DFT results

Formula	Space group	System	Method	Result	lab value
Al2PAs	Pmn21	-	DFT (PBEsol)	lowest optical phonon frequency at Γ (imaginary shown as negative) 86.65 cm-1	-
InGaAl₂N₄	P4̄2m	-	DFT (PBEsol)	lowest optical phonon frequency at Γ (imaginary shown as negative) 152.9 cm-1; mean clamped-ion dielectric constant 5.691	-
BaAg5	P6/mmm	on the lattice of BaSn5	DFT (PBE)	lowest optical phonon frequency at Γ (imaginary shown as negative) -45.85 cm-1	-
Zn2SeTe	R3m	+1% biaxial strain in the (0001) plane	DFT (LDA)	lowest optical phonon frequency at Γ (imaginary shown as negative) 42.02 cm-1	-
B1 lithium hydride	-	-2% uniaxial strain along [111]	DFT (PBE)	lowest optical phonon frequency at Γ (imaginary shown as negative) 606.9 cm-1; mean clamped-ion dielectric constant 4.421	unstrained LiH (Fm-3m): electronic permittivity = 3.6 (table mostly at 300 K)
BaSnO₂	P4mm	-	DFT (LDA)	lowest optical phonon frequency at Γ (imaginary shown as negative) 126.5 cm-1	-
2H-silver cobalt oxide	P6₃/mmc	-	DFT (PBEsol)	lowest optical phonon frequency at Γ (imaginary shown as negative) 43.83 cm-1	-
In2GaAl2P5	Imm2	-	PET-OMat-S (machine-learned potential)	lowest optical phonon frequency at Γ (imaginary shown as negative) 62.12 cm-1	-
BSb	-	sheet	DFT (LDA)	lowest optical phonon frequency at Γ (imaginary shown as negative) 125.9 cm-1	-
calcium sulphate	F4̄3m	+1% uniaxial strain along [111]	DFT (PBE)	lowest optical phonon frequency at Γ (imaginary shown as negative) -31.89 cm-1; mean clamped-ion dielectric constant 1.833; n_∞ (orientational average) 1.354; refractive index difference n_e − n_o 0.002	unstrained CaSO4 (anhydrite, Cmcm): electronic permittivity = 2.5 (polycrystal, at optical frequencies), size of the birefringence = 0.044 (at 589 nm, gamma minus alpha); unstrained CaSO4 (phase not stated): refractive index = 1.57 (single crystal, visible light, dry salt)
Sr₂SnRuO₆	C2/m	-	MACE-MPA-0 (machine-learned potential)	lowest optical phonon frequency at Γ (imaginary shown as negative) 79.09 cm-1	-
SiWN₂	P3m1	-	PET-OMat-S (machine-learned potential)	lowest optical phonon frequency at Γ (imaginary shown as negative) 176.8 cm-1	-
Ag₂NiSn	Pm	-	DFT (PBEsol)	lowest optical phonon frequency at Γ (imaginary shown as negative) 41.85 cm-1	-
CdZn2Se3	P3m1	+0.5% uniaxial strain along [11-20]	DFT (PBE)	lowest optical phonon frequency at Γ (imaginary shown as negative) 25.73 cm-1	-
SnSe	-	sheet, on the lattice of GeSe	PET-OMAD-S (machine-learned potential)	lowest optical phonon frequency at Γ (imaginary shown as negative) 34.82 cm-1	-
Sn₃Ge	P4̄m2	-2.4% biaxial strain in the (001) plane	PW91	lowest optical phonon frequency at Γ (imaginary shown as negative) 40.26 cm-1	-